First-principles data

RPBE predicts that diffusion of the pair of substitutional Si and a vacancy on Al sites along the Σ5 (310)[001] symmetric tilt grain boundary in L12 Al3Sc (remark: not checked against measurements) has a ΔE_seg (reference: same defect in bulk Al3Sc, negative = segregation favored) of -1.39 eV.
PBEsol gives diffusion of the pair of substitutional Si and a vacancy on Al sites along the coincidence interface of Al3Sc(111) with O-terminated α-quartz SiO2(0001) (domain-matched at 3:4 surface unit cells, 30° twist, SiO2 carrying strains of 1.7% and 1.7%) (remark: the same calculation in r2SCAN missed its lab check; an idealized interface; a lower structure may exist) a ΔE_seg (reference: same defect in bulk Al3Sc, negative = segregation favored) of -1.81 eV.